First-principles data

r2SCAN+rVV10 gives PbCdS2 [Amm2, #38] a density of 6.739 g cm⁻³, a nearest-neighbor distance averaged over all atoms of 2.677 Å, a lattice parameter along the a axis of 4.079 Å, a lattice constant b of 3.924 Å, a unit cell dimension c of 11.81 Å and a mean radius of the first coordination shell around the cadmium site of 2.518 Å.
r²SCAN gives LaScNi4In2 [P-6m2] a density of 7.594 g cm⁻³, a nearest-neighbor distance averaged over all atoms of 2.621 Å, a lattice parameter along the a axis of 4.383 Å, a unit cell dimension c of 8.520 Å and a mean Sc-site bond distance (CN = 14) of 2.934 Å.
r²SCAN gives Y2Se2S [P-1, #2] a density of 4.378 g cm⁻³, a nearest-neighbor distance averaged over all atoms of 2.773 Å, a lattice parameter along the a axis of 6.988 Å, a lattice constant b of 6.992 Å, a unit cell dimension c of 7.024 Å and an average distance from Se to its 4 nearest neighbors of 2.869 Å.
GGA-PBEsol gives V2CrW3Pt6 [C2/m, #12] (remark: not the ground state) a density of 18.01 g cm⁻³, a nearest-neighbor distance averaged over all atoms of 2.674 Å, a lattice parameter along the a axis of 7.585 Å, a lattice constant b of 8.010 Å, a unit cell dimension c of 5.993 Å and a β angle of the conventional unit cell of 108.2 degrees.